Computed values

C6NbZr5 [C2/m], neutral B in an interstitial position, 36 atoms/cell
functional: MS0
electronic density of states near the Fermi level (within about 0.4 eV): 0.210 states/eV per atom

HfN4Nb2W [P-6m2]
functional: LAK
electronic density of states near the Fermi level (within about 0.4 eV): 0.347 states/eV per atom

MgN4Zr3 [I4/mmm], As-on-N substitution (next to 2 Mg and 4 Zr), 1 out of 20
functional: r2SCAN
electronic density of states near the Fermi level (within about 0.4 eV): 0.213 states/eV per atom

Fe2Nb2Y [I4/mmm], neutral N in an interstitial position, 25 atoms/cell
functional: HISS
electronic density of states near the Fermi level (within about 0.4 eV): 0.472 states/eV per atom

Ti2Mo2Ru [I4/mmm], Mg substituting for Ti, 1 in 10
functional: r2SCAN+D3(BJ)-ATM
electronic density of states near the Fermi level (within about 0.4 eV): 0.619 states/eV per atom

InRh7 [Fm-3m], neutral Rh vacancy (next to 12 Rh), 32 atoms/cell
functional: PBEsol
electronic density of states near the Fermi level (within about 0.4 eV): 1.110 states/eV per atom

Mg3Rh4W [I4/mmm], neutral Rh on the W site, 32 atoms/cell
functional: rMS-RPBEl
electronic density of states near the Fermi level (within about 0.4 eV): 0.422 states/eV per atom

CuNi2O6Te [R3], Al-on-Cu substitution, 1 out of 4
functional: r2SCAN
remark: doubtful: the cells may differ in a second way, such as a distortion that only some of them made, so their differences needn't come from the stated change
electronic density of states near the Fermi level (within about 0.4 eV): 0.142 states/eV per atom

Zr5AlC2 [P-6m2]
functional: PBEsol
electronic density of states near the Fermi level (within about 0.4 eV): 0.589 states/eV per atom

IrTa [Pmma], Ti-on-Ir substitution (site 1 of 2), 1 out of 12
functional: PBEsol
electronic density of states near the Fermi level (within about 0.4 eV): 0.792 states/eV per atom

MgNiPt2 [P4/mmm]
functional: r2SCAN
electronic density of states near the Fermi level (within about 0.4 eV): 0.628 states/eV per atom
spin polarization P close to the Fermi level: -42.20 %
maximum site-projected spin moment: 0.890 Bohr magnetons

Al4LaPd2Si [P4/nmm], Ga-on-Si substitution, 1 out of 4
functional: r2SCAN
electronic density of states near the Fermi level (within about 0.4 eV): 0.353 states/eV per atom

Al6Cu6Ti [C2/m], Pb-on-Al substitution (site 2 of 3), 1 out of 12
functional: r2SCAN
electronic density of states near the Fermi level (within about 0.4 eV): 0.297 states/eV per atom

Bi3In3Se8 [R-3m], Te-on-Bi substitution, 1 out of 6
functional: PBEsol
electronic density of states near the Fermi level (within about 0.4 eV): 0.262 states/eV per atom

Ca5Ir3O12 [P-62m], In-on-Ir substitution, 1 out of 6
functional: r2SCAN
electronic density of states near the Fermi level (within about 0.4 eV): 0.551 states/eV per atom

Co3FeNi [R3m]
functional: SOGGA
electronic density of states near the Fermi level (within about 0.4 eV): 1.184 states/eV per atom
spin polarization P close to the Fermi level: -48.07 %
maximum site-projected spin moment: 2.321 Bohr magnetons